| Compound | Symmetry | System | Functional | Remark | Result |
|---|---|---|---|---|---|
| ruthenium dioxide | P4$_{2}$/mnm, No. 136 | interstitial F diffusion, highest-lying saddle-point configuration for fluorine migration in the [001] direction, with 2 Ru and 6 O beside the migrating atom | r²SCAN | run without spin, though r2SCAN would give the crystal moments; rough, from a coarse k-mesh | relaxation volume 1.9 Å³ |
| gas-phase silylation Cu(dmap)2 + SiHCl3 → Cu(SiCl3)(dmap) + Hdmap | - | Hdmap: 1-dimethylamino-2-propanol, dmap: 1-dimethylamino-2-propoxide | transition-state theory with Eckart tunneling on r²SCAN-D4//ωB97X-D3(BJ) | not checked against measurements | log10 of the rate constant in cm³ molecule⁻¹ s⁻¹ (100 °C, high-pressure limit) -20.5; log10 of the rate constant in cm³ molecule⁻¹ s⁻¹ (200 °C, high-pressure limit) -19.5; log10 of the rate constant in cm³ molecule⁻¹ s⁻¹ (300 °C, high-pressure limit) -18.9; log10 of the rate constant in cm³ molecule⁻¹ s⁻¹ (400 °C, high-pressure limit) -18.5 |
| clean Mo(110) | - | band of the symmetric C-H stretch of CH3 bonded to Pt (one mode per cell) at the reacting site after the step Pt(MeCp)Me3 → Pt(MeCp)Me2* + Me*, 1.1 nm² surface cell | rev-vdW-DF2 | such values missed their lab check in r2SCAN+rVV10; other bonds also changed, which the equation doesn't show; the product may have lower forms | harmonic wavenumber 2916 cm-1 |
| InGaZnO4 | P2/m | Hf on In's site next to W on In's site, with its cations ordered, on the In site with 6 O neighbours at a mean 2.19 Å and the In site with 6 O neighbours at a mean 2.19 Å, net spin 1 μB at charge +3 and 2 μB at charge +2, in a metastable form at charge +3 | HISS | the pair isn't bound at some charges | mass-weighted displacement ΔQ between the charge states (+3/+2) 2.18 amu^½ Å; largest displacement of an atom between the charge states (+3/+2) 0.11 Å |
| amorphous In-Ga oxide (In:Ga = 2:1) | - | In atom (bonded to 5 O; 3.90 Å from the defect) at an O vacancy (charge 0; the missing O was bonded to 2 In and 1 Ga; nearest metals In at 1.7 Å, Ga at 1.9 Å, In at 2.4 Å, In at 3.4 Å and In at 3.4 Å) | LAK on r²SCAN geometries | such values missed their lab check, which had only other elements; a learned potential made the glass; it may ionize in a larger cell | quadrupole coupling C_Q of ¹¹⁵In 357 MHz |
| surface-hydroxylated α-Al$_{2}$O$_{3}$(0001) with bridge-bonded OH at an areal density of 15.3 nm⁻² | - | loss peak (mostly the O-H stretch of hydrogen-bonded OH bonded to two Al; the higher in wavenumber of 2 such) in the infrared difference spectrum (after less before, reacting groups only, field normal to the surface, 20 cm-1 line width) of the step O-H* + O-Hf(OH)3* → (O)2Hf(OH)2* + H2O (earlier: HfCl4 binds at O-H and loses Cl as HCl, then H2O replaces the grafted group's Cl with OH, releasing HCl (three times)), 1.4 nm² surface cell | r²SCAN+rVV10 | such values missed their lab check in r2SCAN+rVV10; the product may have lower forms | harmonic wavenumber 3676 cm-1 |
| elementary step CH$_{3}$CH$_{2}$I* ⟶ CH$_{2}$CH$_{2}$I* + H* on a Ru(0001) surface precovered with 2,3-dimethylbutadiene at 1.3 nm⁻² | - | 1.59 nm² cell, dmbd: 2,3-dimethylbutadiene | optB88-vdW//rev-vdW-DF2 | the same calculation in rev-vdW-DF2 missed its lab check on clean surfaces' barriers; a reactant or product has no intact minimum; further bonds break past the saddle | activation barrier from the adsorbed reactant 0.14 eV |
| bilayer of MoSiGeN4 (N-Si-N-Mo-N-Ge-N from the bottom) on WSi2N4 in AbBcBbA CaAbAaC stacking | - | atomic planes listed from the bottom, A/B/C for anions, layers strained to share one in-plane unit cell | DFT-LDA | not checked against measurements | energy relative to AbBcBbA BcCaCcB stacking 0.10 meV per unit cell; interlayer spacing between the facing atomic planes 2.992 Å; electrostatic potential step (vacuum above minus below) -716.4 mV; interlayer shear mode of rigid layers 15.2 cm-1; interlayer breathing mode of rigid layers 24.6 cm-1 |
| the reaction HI* → H* + I* on Ni-terminated δ-Ni2Si(100) (axes b < a < c) precovered with 6.7 I per nm² | - | 1.05 nm² cell | harmonic transition-state theory on r²SCAN+rVV10//rev-vdW-DF2 | the same calculation in rev-vdW-DF2 missed its lab check on clean surfaces' barriers; the barrier may be too high, as the path starts above the reactants' lowest state; the saddle is mainly another motion than the bond's breaking | log10 of the forward rate constant in s⁻¹ (200 °C) 12.0; log10 of the forward rate constant in s⁻¹ (300 °C) 12.1; log10 of the forward rate constant in s⁻¹ (400 °C) 12.2; log10 of the backward rate constant in s⁻¹ (300 °C, per site at unit coverages) 3.6 |
| ferroelectric lithium niobate | R3c, No. 161 | W-for-Nb substitution | DD-RSH-CAM | spin-orbit coupling matters here, and is left out; less sure for a partly filled d or f shell; a charge may not be stable | transition level below conduction band (0/-1) 1.08 eV |
| HfO2 | Pca21 | Si on Hf's site next to Ti on Hf's site, in its lowest form at each charge | HSE | not checked against measurements | lowest principal value of the elastic dipole (positive if it expands the crystal) (charge 0) -18.9 eV; middle principal value of the elastic dipole (positive if it expands the crystal) (charge 0) -12.7 eV; highest principal value of the elastic dipole (positive if it expands the crystal) (charge 0) 8.6 eV |
| M-phase (P21/c) Hf$_{0.5}$Zr$_{0.5}$O$_{2}$ (001) film with 6 layers of metal ions and vacuum on both sides | - | Hf/Zr in alternate layers, double-sided adsorption, 3 H$_{2}$O per side, cell area 27 Å² | HSE06 on r²SCAN+rVV10 geometries | this method missed its lab check; some molecules are loosely bound and turn easily; sensitive to the arrangement of H; the k-mesh can miss a band edge | ionisation energy (from the bulk band edge, face with the higher vacuum level) 7.85 eV |
| inward F diffusion step at the Ti$_{5}$Si$_{3}$(0001) surface terminated by Si and Ti | - | 10.4 fluorine adatoms per square nanometer (5 per cell), all left on the surface but the most weakly bound, which moves from its best buried site no deeper than 2.15 Å to its best site 2.15 to 4.3 Å deep | BEEF-vdW + harmonic transition-state theory on rescaled rev-vdW-DF2 geometries and vibrations | not checked against measurements | log10 of the rate constant in s⁻¹ (200 °C) -2.7; log10 of the rate constant in s⁻¹ (300 °C) -0.1; log10 of the rate constant in s⁻¹ (400 °C) 1.8 |
| hexagonal lanthanum oxide | P-3m1, No. 164 | Si-for-La substitution, charge 0, spin 1/2, about Cs symmetry, nucleus: La with 7 O at 2.37 to 2.84 Å, 3.92 Å from the atom with the most spin | HSE | hardly checked against measurements for such a metal; this charge is never the stable one; probably depends on the cell's size; the orbital term is left out, and may be large; the isotropic part lacks core polarization | isotropic ¹³⁹La hyperfine coupling a -8.90 MHz; axial ¹³⁹La hyperfine coupling b (A∥ = a + 2b) 2.76 MHz |
| ferroelectric orthorhombic zirconia | - | Fe interstitial | r²SCAN | a lower state may be missing | local moment on the Fe atom (charge +5, in its PAW sphere) 2.35 μB; local moment on the Fe atom (charge +4, in its PAW sphere) 1.74 μB; local moment on the Fe atom (charge +3, in its PAW sphere) 0.95 μB; local moment on the Fe atom (charge +1, in its PAW sphere) 2.80 μB; local moment on the Fe atom (charge -1, in its PAW sphere) 1.62 μB |
| amorphous multicomponent oxide with In, Ga and Zn cations in a mole ratio of 1:1:2 | - | In atom (with a share of the trapped electrons; neighbours O at 2.15, 2.25, 2.26, 2.26 and 2.47 Å; nearest metal Zn at 2.60 Å; 4.14 Å from the defect) at interstitial H (charge -1; as a hydroxyl; nearest metals Zn at 2.5 Å, Zn at 2.5 Å, Zn at 2.7 Å, Ga at 2.8 Å and In at 3.1 Å) | r²SCAN | not checked against measurements; a learned potential made the glass; it may ionize in a larger cell; metals trap two of the electrons, and in HSE06 such forms are almost never as stable as charge +1; includes a lasting rearrangement of the glass; without the cell's charged background, about 0.2 eV higher per unit of positive charge; with the core hole its sign may differ | initial-state In 1s binding-energy shift (relative to its element's mean in the defect-free film) -0.32 eV; initial-state In 1s binding-energy shift (relative to the same atom without the defect) 0.25 eV |